Computed values

GeSeSnTe (#8) / DFT-PBEsol / lowest ω_opt(Γ) (< 0 if imaginary): 16.02 cm⁻¹
CSTl2V (#187) / PET-OMat-S (machine-learned potential) / lowest ω_opt(Γ) (< 0 if imaginary): 33.68 cm⁻¹
CoNi2Pd2 (#107) / EAM (force field) / lowest ω_opt(Γ) (< 0 if imaginary): 90.52 cm⁻¹
AlAs3GaIn (#44) / DFT-PBE / lowest ω_opt(Γ) (< 0 if imaginary): 57.73 cm⁻¹